Calculations on β-NaFeO2-type MgSiN$_{2}$ (+1.6% biaxial strain in the (001) plane) with PBEsol+D3 yield a hole effective mass (harmonic mean over directions) of 1.341 m_e. With DFT-PBE, we obtain for ScLuAl$_{2}$O$_{6}$ in P$\bar{3}$m1 an electron effective mass of 0.42 m_e. Calculations on Ti4CN3 in C2/m (+2.25% biaxial strain in the (001) plane, other dimensions held) with DFT-r2SCAN yield a calculated E$_{g}$ of 0.00 eV. Calculations on Ge$_{2}$Ga$_{2}$O$_{5}$ in P$\bar{3}$m1 with rVV10 yield a lowest optical phonon frequency at Γ (imaginary shown as negative) of -158.9 cm⁻¹.